DFT results

| crystal | system | functional | remark | transition level above valence band of amorphous Hf0.5Zr0.5O2 (0/-1) [eV] |
|---|---|---|---|---|
| interstitial O atom in the vicinity of the a-Hf<sub>0.5</sub>Zr<sub>0.5</sub>O<sub>2</sub>/a-SiO<sub>2</sub> interface | distance to interface 1 = 1.2 Å, in a-Hf<sub>0.5</sub>Zr<sub>0.5</sub>O<sub>2</sub>, CN(Zr) = 3 at q = +1, CN(Zr) = 3 at q = -2 | r²SCAN | one site in one model; a metastable level in HSE06; the glass itself may hold the carrier; includes a wider rearrangement of the stack; the defect moves or rebonds away from this site; not converged with the cell's size; the same calculation in HSE06 missed its lab check | 0.83 |